{"compound": "monoclinic LiSc2Al2Si2", "space_group": "C2/m, monoclinic", "method": "DFT-PBE", "crystallographic density Dx [g/cm^3]": 2.83, "decomposition energy (negative if stable) [meV atom⁻¹]": 72, "crystal binding energy relative to isolated atoms [eV atom⁻¹]": 4.18, "total DOS at the Fermi energy [per eV per atom]": 0.45}
{"compound": "orthorhombic Sr2SnTe3", "space_group": "Imm2, orthorhombic", "method": "r2SCAN+rVV10", "crystallographic density Dx [g/cm^3]": 5.24, "decomposition energy (negative if stable) [meV atom⁻¹]": 26, "crystal binding energy relative to isolated atoms [eV atom⁻¹]": 3.91}